When Rb4ClBr3 (Pm-3m) (+2.4% [110] uniaxial strain, lateral dimensions fixed) is calculated with BEEF-vdW, the lowest q = 0 optical phonon frequency ν_opt (minus sign if imaginary) is 29.49 cm⁻¹.

We ran EAM (force field) on Ta6NiPt3 (Amm2) and found that its lowest q = 0 optical phonon frequency ν_opt (minus sign if imaginary) is 39.32 cm⁻¹.

We ran CHGNet 0.3.0 (machine-learned potential) on BaPt2Zn2 (I4/mmm) and found that its lowest q = 0 optical phonon frequency ν_opt (minus sign if imaginary) is 27.42 cm⁻¹.

We ran DFT-PBEsol on YScInGa (F-43m) and found that its lowest q = 0 optical phonon frequency ν_opt (minus sign if imaginary) is 137.6 cm⁻¹.